[a tunnelling model on r2SCAN (VASP, relaxed)] Sb for Si in plane 4 (site 1, with 1 Ge and 3 Si as neighbours) at a contact of amorphous Ti0.33(Si,Ge)0.67 on Si0.5Ge0.5, sample 4: log10(ρc [Ω·cm²]) = -9.50
[PET-MAD (a learned potential)] carbon jump along Si⁰→Si³⁺→O in Si(110)/SiO2 interface model D (entry 28: Si-Si distance 2.34 Å, Si-O-Si angle 139°): formation energy with the atom's chemical potential taken in crystalline Si = 0.761 eV, total-energy change for the migration step = 3.82 eV
[PET-MAD (a learned potential, unrelaxed)] amorphous Ti0.62(Si,Ge)0.38 contact to Si0.5Ge0.5 with Ge replaced by S in the film (sample 3, site 8, neighbours: 9 Ti): bulk-to-site segregation energy = -2.67 eV
[HSE06 (our DFT code)] O/Ni(111): adsorption energy of oxygen at a coverage of 1/4 ML = -2.23 eV, differential E_ad of O (θ from 1/4 to 1/2 ML) = -0.701 eV, change in surface work function upon adsorption of 1/4 ML = 1.42 eV
[PET-MAD (a learned potential)] (10-13) grain boundary in ruthenium where O occupies void 1 and S replaces the host atom at the compressed site: average segregation energy per defect = -0.705 eV, E_GB = -0.391 J m-2, excess volume ΔV/A = 0.988 Å
[PET-MAD (a learned potential)] oxygen adsorbed on a Pb bilayer on Y(0001): adsorption energy of oxygen at a coverage of 1/4 ML = -2.58 eV, differential E_ad of O (θ from 1/4 to 1/2 ML) = -2.78 eV, adsorption energy of oxygen on increasing the coverage from 1/2 to 1 ML = -2.36 eV, out-of-plane O vibration frequency at 1/4 monolayer = 248 cm^-1
[PET-MAD (a learned potential)] O–Si⁴⁺–O migration pathway of aluminum around site 9 at the interface between Si(111) and SiO2 (model A, Si–O–Si angles of 133° and 132°): formation energy with the atom's chemical potential taken in crystalline Si = 1.91 eV, total-energy change for the migration step = 0.448 eV
[r2SCAN (our DFT code, relaxing)] Co Σ3(111) GB with C substituting for Co at the tight site in a 4× supercell: average segregation energy per defect = 1.05 eV, E_GB = 0.94 J m-2, excess volume ΔV/A = 0.512 Å
[PET-MAD (a learned potential)] Σ = 9 (114) CSL boundary in copper with Si inserted at interstitial position 1 and a second Si in place of the tightly packed Cu atom: average segregation energy per defect = 0.481 eV, E_GB = 1.25 J m-2, excess volume ΔV/A = 1.16 Å
[PET-MAD (a learned potential)] oxygen on a monolayer of Ir on Os on Ru(0001) at -3% strain: adsorption energy of oxygen at a coverage of 1/4 ML = -2.26 eV, differential E_ad of O (θ from 1/4 to 1/2 ML) = -1.96 eV, adsorption energy of oxygen on increasing the coverage from 1/2 to 1 ML = -0.555 eV, out-of-plane O vibration frequency at 1/4 monolayer = 517 cm^-1
[r²SCAN] S substituting for Ge on the film side of the interface between Ge and amorphous Ti0.50Ge0.50 (sample 2, site 7, coordinated by 4 Ti and 1 Ge): ΔV (doped − undoped) = -1.46 Å3, energy remaining after the dopant is removed = 0.00031 eV, absolute residual volume change after dopant removal = 0.037 Å3
[PET-MAD (a learned potential)] oxygen chemisorbed on a one-atom-thick beryllium overlayer on the (111) face of nickel at -4.8 percent strain: adsorption energy of oxygen at a coverage of 1/4 ML = -5.18 eV, differential E_ad of O (θ from 1/4 to 1/2 ML) = -5.24 eV, adsorption energy of oxygen on increasing the coverage from 1/2 to 1 ML = -3.36 eV, out-of-plane O vibration frequency at 1/4 monolayer = 506 cm^-1
[PET-MAD (a learned potential)] Si hopping along O-Si⁴⁺-CH2(for O) at a rough Si(001)/SiO2 interface (around 32: Si-O-Si 163° and 128°) at +3.9% strain with charge +2: formation energy (references: atom in bulk crystalline Si, host with the same charge) = 3.50 eV, total-energy change for the migration step = -0.818 eV
[HSE06 with spin–orbit coupling] Ga for Si in plane 5 (site 1, with 4 Si as neighbours) at a contact of amorphous Ti0.50Si0.50 on Si, sample 7: bulk-to-site segregation energy = -0.528 eV, shift in the Schottky barrier for electrons = 0.995 eV
[HSE06 with spin–orbit coupling] phosphorus dopant replacing silicon at site 1 of atomic plane 4 (coordinated by 4 Si) at the interface between silicon and amorphous Co0.50Si0.50, sample 2: bulk-to-site segregation energy = -1.01 eV, shift in the Schottky barrier for electrons = -1.01 eV
[PET-OMATPES (a learned potential, grain ang: 18, relaxed ang: 13)] Σ11(113) GB in Co with interstitial N (site 1) and substitutional Si (compressed site) in a 2× supercell: average segregation energy per defect = -0.259 eV, E_GB = 0.184 J m-2, excess volume ΔV/A = 0.806 Å
[r2SCAN (VASP, relaxed)] substitutional Se on Si site 2 (3 Ge and 1 Si neighbors) in layer 4 of the a-Ti0.33(Si,Ge)0.67/Si0.5Ge0.5 interface (sample 4): bulk-to-site segregation energy = -0.22 eV, shift in the Schottky barrier for electrons = -0.419 eV, ΔV (doped − undoped) = 7.86 Å3
[PET-MAD (a learned potential)] O hopping along Si³⁺-CH2(for O)-Si⁴⁺ at a thick Si(001)/SiO2 interface, model F (across 7: Si-O-Si 132°): total-energy change for the migration step = -0.158 eV, migration energy barrier = 1.98 eV
[PET-MAD (a learned potential, unrelaxed)] phosphorus dopant replacing silicon at site 1 of atomic plane 4 (coordinated by 4 Si) at the interface between silicon and amorphous Ti0.33Si0.67, sample 3: bulk-to-site segregation energy = -0.137 eV
[PET-MAD (a learned potential)] Σ27(115) rhodium grain boundary with carbon occupying interstice 1: average segregation energy per defect = -0.35 eV, E_GB = 0.96 J m-2, excess volume ΔV/A = 0.489 Å
[RPA (GPAW)] oxygen on W(110): adsorption energy of oxygen on increasing the coverage from 1/2 to 1 ML = -3.65 eV
[r2SCAN (VASP, relaxed)] boron dopant replacing silicon at site 1 of atomic plane 4 (coordinated by 4 Si) at the interface between silicon and amorphous Co0.50Si0.50, sample 3: bulk-to-site segregation energy = -0.197 eV, shift in the Schottky barrier for electrons = 0.720 eV, ΔV (doped − undoped) = -10.4 Å3
[HSE06 (CP2K, on a learned potential's structure)] carbon migrating along the S-Si(IV)-O linkage with sulfur in place of oxygen at the interface between Si(110) and SiO2 at a strain of -0.1% (model A, around site 7, Si-O-Si angles of 128° and 145°): formation energy with the atom's chemical potential taken in crystalline Si = 3.59 eV, total-energy change for the migration step = 1.60 eV
[LDA (CP2K, on a learned potential's structure)] a (10-11) grain boundary in Ru with B in hole 1 and B in hole 3: specific resistance γ_R = 0.7194 fΩ m²
[HSE06 with spin–orbit coupling (our DFT code)] arsenic dopant replacing silicon at site 3 of atomic plane 3 (coordinated by 4 Si) at the interface between silicon and amorphous Y0.33Si0.67, sample 4: bulk-to-site segregation energy = -0.56 eV, shift in the Schottky barrier for electrons = -0.685 eV
[a tunnelling model on r2SCAN (VASP, unrelaxed)] Sb for Si in plane 2 (site 4, with 2 Ti and 3 Si as neighbours) at a contact of amorphous Ti0.50Si0.50 on Si, sample 23: log10(ρc [Ω·cm²]) = -9.34
[HSE06 with spin–orbit coupling] indium dopant replacing silicon at site 1 of atomic plane 3 (coordinated by 4 Si) at the interface between silicon and amorphous Ti0.33Si0.67, sample 4: bulk-to-site segregation energy = -0.192 eV, shift in the Schottky barrier for electrons = 0.449 eV
[HSE06] Ge hop along Si2+–O–Si4+ (Si(001)/SiO2 interface, model A, crossing 25, θ(Si–O–Si) = 148°): total-energy change for the migration step = 0.552 eV, migration energy barrier = 1.66 eV
[HSE06 (VASP)] O* on the Re(0001)-supported V monolayer (remark: may be unconverged): change in surface work function upon adsorption of 1/4 ML = -0.01 eV
[PET-MAD (a learned potential)] P hopping along Si²⁺-O-Si⁴⁺ at a Si(001)/SiO2 interface, model B (across 16: Si-O-Si 145°): formation energy with the atom's chemical potential taken in crystalline Si = 3.28 eV, total-energy change for the migration step = 0.142 eV
[LDA (SIESTA, on a learned potential's structure, single-ζ)] (11-23) grain boundary in Ru with a vacancy at the tight site: specific resistance γ_R = 0.7093 fΩ m²
[HSE06 (CP2K, on relaxed structures, test path: True)] O hopping along O-Ge(for Si⁴⁺)-CH2(for O) in amorphous SiO2 with an oxygen vacancy (around 125: Si-O-Si 158° and 127°) at -1.0% strain: total-energy change for the migration step = -2.99 eV, migration energy barrier = 1.02 eV